Simulation summary

orthorhombic CsCuO(100) covered by cubic NiAl(110) by r2SCAN+rVV10 with HSE06 band edges (remark: this method failed a lab check: a barrier's change between two metals on one substrate) -> φ<sub>Bn</sub> 1.25 eV, φ<sub>Bp</sub> 0.93 eV
Mg<sub>2</sub>Cu on InP(001) by r2SCAN with HSE06 band edges (remark: this method failed its lab check) -> φ<sub>Bn</sub> -0.07 eV, φ<sub>Bp</sub> 1.40 eV
TiSi2 on Si(001), with segregated As by r2SCAN with HSE06 band edges (remark: this method failed its lab check) -> φ<sub>Bn</sub> 0.33 eV, φ<sub>Bp</sub> 0.79 eV
P4/mmm CoPt(100) on R-3m KHoS2(10-11) by r2SCAN+rVV10 with HSE06 band edges (remark: this method failed a lab check: a barrier's change between two metals on one substrate; 4f levels left out) -> φ<sub>Bn</sub> 1.55 eV, φ<sub>Bp</sub> 1.63 eV
Rh<sub>2</sub>Si on Si(001), with La segregation by r2SCAN with HSE06 band edges (remark: this method failed its lab check) -> φ<sub>Bn</sub> 0.53 eV, φ<sub>Bp</sub> 0.59 eV
Hf on GaN(000-1) by r2SCAN with HSE06 band edges (remark: this method failed its lab check) -> φ<sub>Bn</sub> 0.18 eV, φ<sub>Bp</sub> 2.97 eV
indium replacing germanium or silicon at the interface of NiSi<sub>0.5</sub>Ge<sub>0.5</sub>(010) on Si<sub>0.5</sub>Ge<sub>0.5</sub>(001), impurity sheet density 1.62×10¹⁴ cm⁻² by r²SCAN (remark: the Fermi level reaches a band edge; an idealized interface; this method failed its lab check) -> electron Schottky barrier height 0.57 eV, Schottky barrier height to p-type material, φ<sub>Bp</sub> 0.03 eV
ZrGe2 on In2AsP(110) by r2SCAN with HSE06 band edges (remark: this method failed a lab check: a barrier's change between two contacts on one III–V crystal; this method failed a lab check: a barrier's change between two nitrides or other such compounds on Si or Ge) -> φ<sub>Bn</sub> -0.27 eV, φ<sub>Bp</sub> 1.02 eV
PdZn on AlN(0001) by r2SCAN with HSE06 band edges (remark: this method failed its lab check) -> φ<sub>Bn</sub> 2.80 eV, φ<sub>Bp</sub> 2.81 eV
Ti<sub>5</sub>Si<sub>3</sub> on 3C-SiC(001) by r2SCAN with HSE06 band edges (remark: this method failed its lab check) -> φ<sub>Bn</sub> 0.46 eV, φ<sub>Bp</sub> 1.76 eV; vs observed: Ti5Si3 on SiC (α): Schottky barrier for electrons 0.9 eV (n-type, polycrystalline silicide contact)
NiSi on H-terminated diamond(110) by r2SCAN with HSE06 band edges (remark: this method failed its lab check) -> φ<sub>Bn</sub> 4.92 eV, φ<sub>Bp</sub> 0.38 eV
TaPd<sub>2</sub> on β-Ga<sub>2</sub>O<sub>3</sub>(100) by r2SCAN with HSE06 band edges (remark: this method failed its lab check) -> φ<sub>Bn</sub> 0.27 eV, φ<sub>Bp</sub> 3.91 eV
HfOs on 4H-SiC(0001) by r2SCAN with HSE06 band edges (remark: this method failed its lab check) -> φ<sub>Bn</sub> 1.88 eV, φ<sub>Bp</sub> 1.26 eV
tetragonal CuGaTe<sub>2</sub>(103) covered by Td-WTe<sub>2</sub>(001) by r2SCAN+rVV10 with HSE06 band edges (remark: this method failed a lab check: a barrier's change between two metals on one substrate) -> φ<sub>Bn</sub> 0.99 eV, φ<sub>Bp</sub> 0.21 eV
Au<sub>3</sub>In on In<sub>2</sub>AsP(001) by r2SCAN with HSE06 band edges (remark: this method failed its lab check) -> φ<sub>Bn</sub> 0.01 eV, φ<sub>Bp</sub> 0.74 eV
YPt2 on diamond(001) by r2SCAN with HSE06 band edges (remark: this method failed its lab check) -> φ<sub>Bn</sub> 4.10 eV, φ<sub>Bp</sub> 1.19 eV